C12H13CuNO3 (P-1) / r²SCAN+rVV10 / shortest H–C distance: 1.08 Å / shortest C–O distance: 1.29 Å / shortest N–C distance: 1.33 Å / shortest Cu–O distance: 1.91 Å
Fe1 Ti1 Zn4 (F-43m) / DFT (r2SCAN) / formation enthalpy: -0.08 eV per atom
Li2 O4 Ru1 (P4122) / DFT (r2SCAN) / V/N: 10.4 Å³ per atom
Au3 Ba4 Mg1 (Pmm2) / DFT (r2SCAN) / unscreened Drude plasma energy: 2.93 eV / smallest principal Drude plasma energy ħω_p: 2.10 eV / position of the lowest plasmon resonance: 7.40 eV / −Re(ε)/Im(ε) at a wavelength of 633 nm: 0.84 / solar absorptance α_s (opaque): 41 % / luminous transmittance T_lum for a 10 nm thin film: 54 %